DFT results

| formula | method | remark | result |
|---|---|---|---|
| Cu diffusion along the (10-13)[1-210] symmetric tilt grain boundary in hcp Ru | r2SCAN | this method missed its lab check | energy of the substitutional Cu above the most stable state of Cu there 0.00 eV; energy of the pair of substitutional Cu and a vacancy on Ru sites above the most stable state of Cu there 1.92 eV |
| Cu transport along the Σ9 (221) symmetric [1-10]-tilt grain boundary in face-centered cubic Au | r2SCAN | this method missed its lab check | energy of the substitutional Cu above the most stable state of Cu there 0.00 eV; energy of the pair of substitutional Cu and a vacancy on Au sites above the most stable state of Cu there 0.42 eV; energy of the Cu interstitial or interstitialcy above the most stable state of Cu there 0.17 eV |